Simulation summary

Compound	Space group	Functional	Result	observed
Mg₆Rh₅Pt	Immm	DFT (r2SCAN)	L* value 81; a* -1; b* (CIELAB color) 4; chroma in the CIE L*a*b* colour space 4	-
Sr₂PdP₂	C2/m	DFT (r2SCAN)	shear modulus μ 35.5 GPa; tensile modulus 89.9 GPa; Poisson coefficient 0.27; mass density 4.79 g cm⁻³; K 63.8 GPa; universal anisotropy index A^U 0.36	-
HoZn	Pm3̄m	DFT (r2SCAN)	holmium 5d occupation number per atom 2.6; EF-referenced center of mass of the occupied Ho 5d partial DOS -1.87 eV; zinc 3d occupation number per atom 9.9; EF-referenced center of mass of the occupied Zn 3d partial DOS -7.25 eV	-
C10H16Cl4CoN6O2	C2/c	r2SCAN+rVV10	minimum nitrogen–hydrogen bond distance d_min 1.02 Å; minimum carbon–hydrogen bond distance d_min 1.08 Å; minimum carbon–oxygen bond distance d_min 1.22 Å; minimum carbon–nitrogen bond distance d_min 1.32 Å; minimum hydrogen–chlorine bond distance d_min 2.12 Å; minimum cobalt–chlorine bond distance d_min 2.25 Å	-
ScPd₂Zn₂	C2/m	DFT (r2SCAN)	ε2 at 3 eV excluding the intraband (Drude) term 9.6; ε2 at 5 eV excluding the intraband (Drude) term 8.1	-
Pb₅S₂Br₆	C2/m	hybrid DFT (HSE06)	computed lowest direct bandgap 2.56 eV; computed E_gap with SO coupling 2.11 eV; computed minimum direct band gap with spin-orbit coupling 2.22 eV	-
Ti2V3Ni	R-3m	DFT (r2SCAN)	spectral width of the hyperbolic regime 0.00 eV; average interband ε₂ between 800 and 2500 nm 62	-
CuBr₂·4H₂O	P2₁/c	r2SCAN+U+rVV10	E_f -0.96 eV atom⁻¹	CuBr2(H2O)4 (phase not stated): formation enthalpy -1322 kJ/mol (single crystal, 298.15 K)
Ca₂MgIr₄P₃	P4̄m2	DFT (r2SCAN)	atomic volume 16.5 Å³ per atom	-
V₃SiC	Pnma	DFT (r2SCAN)	ε2 at 3 eV excluding the intraband (Drude) term 13; ε2 at 5 eV excluding the intraband (Drude) term 11	-
SrAuIn	P6̄m2	DFT (r2SCAN)	electronic density of states at the Fermi level N(EF) 0.52 per eV per atom	-
Tl₂BiScTe₄	P2/m	r2SCAN+rVV10	atomic volume 33.1 Å³ per atom	-
SrMg₂GaGe	I4mm	DFT (r2SCAN)	electronic density of states at the Fermi level N(EF) 0.26 per eV per atom	-
Ag₃GeCl₂F₆	C2/m	DFT (r2SCAN)	atomic volume 15.9 Å³ per atom	-
Ta₃Te₄S₂	P3m1	r2SCAN+rVV10	E_f -0.60 eV atom⁻¹	-
Nb₂CoB₂	Cmmm	DFT (r2SCAN)	magnitude of CQ(Co) 14.9 MHz; highest NQR transition frequency for Co 3.17 MHz; Vzz at the B nucleus -0.20 ×10²¹ V/m²; boron electric field gradient (EFG) asymmetry parameter 0.97; magnitude of CQ(B) 0.196 MHz; highest NQR transition frequency for B 0.112 MHz	-
CoTiTe₂	Cmce	r2SCAN+rVV10	site-projected magnetic moment of Co 1.32 Bohr magnetons; site-projected magnetic moment of Ti -0.36 Bohr magnetons	-
HfRhPtIn	F4̄3m	hybrid DFT (HSE06)	computed energy gap 0.00 eV	-
Ti2MnFe	P4/mmm	DFT (r2SCAN)	atomic volume 13.8 Å³ per atom	-
MgAl₂O₄	P3m1	DFT (r2SCAN)	mean net atomic charge of Mg from Bader analysis 1.74 e; mean net atomic charge of Al from Bader analysis 2.58 e; mean net atomic charge of O from Bader analysis -1.73 e	-
Cs₂Se₂Cl	C2/m	r2SCAN+rVV10	Vzz at the Cl nucleus -0.26 ×10²¹ V/m²; chlorine electric field gradient (EFG) asymmetry parameter 0.15; magnitude of CQ(Cl) 0.522 MHz; highest NQR transition frequency for Cl 0.262 MHz	-
ordered ScSb₀.₅P₀.₅	P6₃/mmc	DFT (r2SCAN)	reflectance (λ = 450 nm) 49 %; reflectance (λ = 550 nm) 41 %; reflectance (λ = 633 nm) 39 %; reflectance (λ = 650 nm) 38 %	-
Fe₃Pd₁₂Pt	P4/mmm	DFT (r2SCAN)	electronic density of states at the Fermi level N(EF) 0.75 per eV per atom	-
KGdBeS₃	Cmcm	hybrid DFT (HSE06)	computed lowest direct bandgap 3.64 eV	-
CeTe₂S	Cmcm	r2SCAN+rVV10	E_f -1.40 eV atom⁻¹	-
CaMg₃	P6₃/mmc	DFT (r2SCAN)	ε2 at 3 eV excluding the intraband (Drude) term 3.3; ε2 at 5 eV excluding the intraband (Drude) term 2.2	-
Hg₃(SeO₄)(TeO₃)₂	P2₁	r2SCAN+rVV10	elastic modulus c11 73.9 GPa; elastic modulus c12 44.5 GPa; elastic modulus c13 54.9 GPa; elastic modulus c22 85.4 GPa; elastic modulus c23 67.0 GPa; elastic modulus c33 106 GPa	-
Cu₂HgSnTe₄	I4̄2m	r2SCAN+rVV10	plasma frequency ωp 0.44 eV; root mean square (RMS) electron velocity on the Fermi surface 3.01 ×10⁵ m/s; figure of merit ρ0λ 905 ×10⁻¹⁶ Ω m²; minimum unscreened plasma frequency 0.41 eV; maximum plasma frequency 0.45 eV; resistivity × MFP along the best axis 895 ×10⁻¹⁶ Ω m²	-
LaMgB₁₂	P4/mmm	DFT (r2SCAN)	Vzz at the La nucleus 0.89 ×10²¹ V/m²; lanthanum electric field gradient (EFG) asymmetry parameter 0.00; magnitude of CQ(La) 4.43 MHz; highest NQR transition frequency for La 0.949 MHz; Vzz at the Mg nucleus 0.01 ×10²¹ V/m²	-
Ta₄Ge₂C	Pbam	DFT (r2SCAN)	average interband ε₂ between 800 and 2500 nm 29	-
BeSeO₄·4H₂O	Cmce	r2SCAN+rVV10	electron DOS mass mde 0.68 mₑ; electron effective density of states (Nc) at 300 K 1.4e+19 cm⁻³; gap to the next-higher conduction band 0.71 eV; hole eff. mass 5.5 mₑ; density of states effective mass of holes 8.4 mₑ; effective valence band density of states (300 K) 6.2e+20 cm⁻³	-
Rb₃AsO₃S	P2₁/m	DFT (r2SCAN)	electron effective mass at 9° from [101̄] 0.37 mₑ; effective mass of electrons along the crystallographic b axis 0.49 mₑ; electron effective mass at 9° from [101] 0.51 mₑ	-